DFT results

According to r2SCAN+SOC, Pb_Sn (site 1 of 7) in intermetallic Co₂Sn₁₃ [P1̄, No. 2] (site fraction 1/26) (remark: doubtful: it includes the strain energy of another functional's geometry) has a substitution energy E_sub of 0.19 eV.
According to DFT (PBEsol), As_Sn in intermetallic Ag₂Sn [C2/m, No. 12] (site fraction 1/12) has a substitution energy E_sub of 0.31 eV.
At the optB88-vdW level, Sn substituting for In in InAlBi2 [I-42d] (1 in 8) (remark: doubtful: it includes the strain energy of another functional's geometry) shows a substitution energy E_sub of 0.30 eV.
According to r2SCAN meta-GGA, Te substituting for Si in Mg2SiO4 [Fd-3m] (1 in 8) has a substitution energy E_sub of 7.57 eV.
At the HSE06 hybrid DFT level, Mo_Co in hafnium cobalt silicide HfCoSi [Pnma, No. 62] (site fraction 1/8) shows a substitution energy E_sub of 0.86 eV.
At the optB88-vdW level, As_Ge in nickel tin germanide Ni₅SnGe [P4/mmm, No. 123] (site fraction 1/4) (remark: doubtful: it includes the strain energy of another functional's geometry) shows a substitution energy E_sub of -0.04 eV.
At the r2SCAN meta-GGA level, As_Te in Cd₄HgSeTe₄ [I4̄, No. 82] (site fraction 1/12) shows a substitution energy E_sub of 1.53 eV.
At the MACE-MPA-0+D3(BJ) (machine-learned potential) level, W_Zn in stannite Cu₂ZnGeS₄ [I4̄2m, No. 121] (site fraction 1/4) shows a substitution energy E_sub of 2.62 eV.
At the DFT (PBEsol) level, Mn_Co in copper cobalt gallium oxide CuCoGaO₄ [Imma, No. 74] (site fraction 1/4) (remark: not the ground state) shows a substitution energy E_sub of -1.73 eV.
At the DFT (PBEsol) level, Hf_Lu in C-type Lu₂Si₂O₇ (site fraction 1/6) shows a substitution energy E_sub of 2.72 eV.
At the HSE06 hybrid DFT level, Rh_Sn in stannite Cu₂ZnSnSe₄ (site fraction 1/4) (remark: doubtful: it includes the strain energy of another functional's geometry) shows a substitution energy E_sub of 1.87 eV.
According to MACE-MPA-0 (machine-learned potential), Li_Ga in intermetallic Hf₅Ga [Cmmm, No. 65] (site fraction 1/6) has a substitution energy E_sub of 2.01 eV.
According to OFR2, Pd substituting for Cu in CuAuSn [I4/mmm] (1 in 10) (remark: doubtful: it includes the strain energy of another functional's geometry) has a substitution energy E_sub of -0.65 eV.
At the SOGGA level, Cd substituting for Ag in NbPd9Ag2 [P4/mmm] (1 in 4) shows a substitution energy E_sub of -0.89 eV.
According to MACE-MPA-0 (machine-learned potential), Si_N (site 2 of 2) in strontium magnesium nitride SrMg₂N₂ [P4mm, No. 99] (site fraction 1/16) has a substitution energy E_sub of 1.60 eV.
According to PET-OMat-S+D3(BJ) (machine-learned potential), Si_In in indium niobium oxide InNbO₄ [P2/c, No. 13] (site fraction 1/4) has a substitution energy E_sub of -0.72 eV.
At the r2SCAN+rVV10 level, Zn_Ti in B11 TiAu (site fraction 1/16) shows a substitution energy E_sub of 1.14 eV.
At the PET-OMat-S (machine-learned potential) level, Ba_Cs in cesium palladium fluoride Cs₂PdF₄ [P4/mmm, No. 123] (site fraction 1/8) shows a substitution energy E_sub of -2.35 eV.
According to DFT (PBEsol), N_S (next to 3 In and 1 Rh) in rhodium indium sulfide RhIn₂S₄ [Imma, No. 74] (site fraction 1/16) has a substitution energy E_sub of 1.74 eV.
According to DFT-LDA, Te substituting for Sb (site 3 of 3) in Ga6AlAsSb6 [Imm2] (1 in 12) (remark: doubtful: it includes the strain energy of another functional's geometry) has a substitution energy E_sub of 0.29 eV.
According to PET-OMAD-S (machine-learned potential), Zn_V in D022 VAl₃ [I4/mmm, No. 139] (site fraction 1/9) has a substitution energy E_sub of 1.57 eV.
According to r2SCAN+SOC, Ta_Nb in intermetallic NbMo₅ [C2/m, No. 12] (site fraction 1/6) (remark: doubtful: it includes the strain energy of another functional's geometry) has a substitution energy E_sub of -0.17 eV.
At the PET-MAD-S 1.6 (machine-learned potential) level, Se substituting for Te (site 1 of 4) in CuGa5Te8 [C2] (1 in 24) shows a substitution energy E_sub of -0.33 eV.
According to DFT-LDA, Sb_S (next to 3 Nb) in niobium platinum sulfide NbPtS₄ [P3̄m1, No. 164] (site fraction 1/16) (remark: doubtful: it includes the strain energy of another functional's geometry) has a substitution energy E_sub of 1.82 eV.
At the r2SCAN+rVV10 level, Zn_Al (site 1 of 5) in intermetallic Sr₂AuAl₇ [P4mm, No. 99] (site fraction 1/28) shows a substitution energy E_sub of 0.04 eV.
According to r2SCAN+rVV10, Pb_Ge in La₄GeAs₂ [I4̄2d, No. 122] (site fraction 1/4) has a substitution energy E_sub of 0.55 eV.
At the PET-OMat-S+D3(BJ) (machine-learned potential) level, In_Zn (site 4 of 4) in Hg₂Zn₄STe₅ [P1, No. 1] (site fraction 1/12) shows a substitution energy E_sub of 0.42 eV.
At the DFT-LDA level, Cl_F in thallium manganese aluminum fluoride TlMnAlF₆ [P312, No. 149] (site fraction 1/18) (remark: doubtful: it includes the strain energy of another functional's geometry) shows a substitution energy E_sub of 2.19 eV.
According to r2SCAN+rVV10, O_N (next to 5 In and 1 Sc) in scandium indium nitride ScInN₂ [Pmma, No. 51] (site fraction 1/16) has a substitution energy E_sub of -2.14 eV.
At the PET-OMat-S (machine-learned potential) level, P_Se in Cd₂Hg₂S₃Se [Pm, No. 6] (site fraction 1/4) shows a substitution energy E_sub of 1.26 eV.
At the DFT (PBEsol) level, Pt_Co (next to 1 Co, 2 Fe, 7 Ni and 2 Pd) in intermetallic Fe₃Co₃PdNi₉ [Pm, No. 6] (site fraction 1/6) shows a substitution energy E_sub of -0.28 eV.
According to SevenNet-0 (machine-learned potential), C_N (next to 2 Al, 3 In and 1 Sc) in scandium indium aluminum nitride ScIn₂AlN₄ [P2/m, No. 10] (site fraction 1/16) has a substitution energy E_sub of 1.53 eV.